La1 O4 Y2 [Cmcm, No. 63], +0.75% isotropic strain within the (001) plane; DFT-PBEsol; strain energy 1.378 meV/atom; mean in-plane stress (negative in compression) 2.056 GPa